Simulation summary

SiOC(CH$_{3}$)(CHC(CH$_{3}$)(O))* → acac* + Si* on the Ru(0001) surface (acac: acetylacetonate) was studied in rev-vdW-DF2 (remark: not checked against measurements), where its reaction energy (each species adsorbed separately) equals -0.10 eV.